WBr* → W* + Br* on Si-terminated tetragonal WSi2(112) with 14.5 Si/nm² precoverage, cell cross-section 1.24 nm^2
functional: rev-vdW-DF2
remark: the barrier may be too high, as the path starts above the reactants' lowest state; the search may have missed a lower arrangement of the layer
stretched W-Br bond length in the TS geometry (bond breaking): 3.12 Å
ν‡ (magnitude of the imaginary frequency, fixed slab): 18 1/cm
transition-state net Bader charge of the adsorbate: -0.41 e
ZPVE correction to the forward barrier height: 0.00 eV